## Na2TiGeO5 (space group #129), neutral O vacancy
r²SCAN results
change of the net moment by a vacancy: 0.00 μB

## Pb2Bi2S5 (space group #62), neutral S vacancy
r2SCAN+rVV10 results
change of the net moment by a vacancy: 0.00 μB

## Mg3TeSe2 (space group #9), neutral Mg vacancy
r2SCAN+rVV10 results
change of the net moment by a vacancy: 0.00 μB

## CaSnN2 (space group #33), neutral N vacancy
r2SCAN+rVV10 results
change of the net moment by a vacancy: 1 μB

## TmFe4Si2 (space group Pnnm), neutral Fe vacancy
r²SCAN results
remark: 4f moments left out
change of the net moment by a vacancy: -1.57 μB

## Y4CuTe3 (space group #65), neutral Cu vacancy
r²SCAN results
change of the net moment by a vacancy: 0.00 μB

## LiNbO3-type ZnSnO3 (space group R3c), neutral O vacancy
HSE06 results
change of the net moment by a vacancy: 0.00 μB

## Sr6YGa(BO3)6 (space group #148), neutral O vacancy
r2SCANh results
change of the net moment by a vacancy: 0.00 μB

## Sr5Cu2O8 (space group #139), neutral O vacancy
r2SCAN+rVV10 results
change of the net moment by a vacancy: 0.00 μB

## HfNb2C3 (space group #12), neutral C vacancy
r²SCAN results
change of the net moment by a vacancy: 0.00 μB

## KMgSb (space group P4/nmm), neutral Mg vacancy
r2SCAN+rVV10 results
change of the net moment by a vacancy: 0.00 μB

## Ag2Zn2Mo3O12 (space group #1), neutral Zn vacancy
r2SCAN+U results
remark: unsure
change of the net moment by a vacancy: 0.00 μB